Computed values

Compound	Symmetry	System	Method	Remark	Result
HfZnF₆	R3̄, No. 148	same cell size and shape as ZnTiF₆	HSE06	-	computed Eg 8.78 eV
CdSb₂	Pna2₁, No. 33	-	GAM	-	formation energy from the elements -0.01 eV/atom
Hg2SnPbP4	I-4	-	PET-OMat-S (machine-learned potential)	-	lowest zone-center optical phonon frequency (negative if imaginary) 33.42 1/cm
Sn₂BaTl₂Te₄	C2/m, No. 12	-3% [010] uniaxial strain	r2SCAN	-	strain energy 4.417 meV/atom; σ_uniaxial (tensile > 0) -1.295 GPa
Sc₃YS₄	Pm3̄m, No. 221	-	mBEEF	-	volume per atom 18.8 Å3/atom
CuMnNi₂	C2/c, No. 15	-	r2SCAN	not the ground state; doubtful: the cell and its end members may not have kept one structure	excess enthalpy over a mechanical mixture of Pmmn NiCu and Pmmn NiMn -227.4 meV/atom
double perovskite barium magnesium tungstate	-	-	r²SCANh	-	computed Eg 4.13 eV
Ba4As2ClBr	P2/m	-	SevenNet-l3i5 (machine-learned potential)	-	lowest zone-center optical phonon frequency (negative if imaginary) 46.58 1/cm
BiRh₂Ti₂As	P4̄m2, No. 115	-	optB86b-vdW	without LO-TO splitting	highest optical phonon frequency at Γ 281 1/cm
CdPt2In	Pmm2	-	BEEF-vdW	-	formation energy from the elements -0.36 eV/atom
HgPdTl₂Cl₆	C2/m, No. 12	+1.5% shear deformation between [001] and [010]	r2SCAN	-	⟨dNN⟩ 2.488 Å; minimum first-shell distance around Hg 2.319 Å; largest Hg–ligand distance in the first coordination shell 2.319 Å
Zr3V2NbN6	P3m1	-	PBEsol	-	electronic density of states near the Fermi level (within about 0.4 eV) 0.577 states/eV per atom; arithmetic mean of the Voigt and Reuss shear moduli 151.7 GPa; E_VRH 387.9 GPa; C11 468.1 GPa; C12 179.4 GPa; C13 220.2 GPa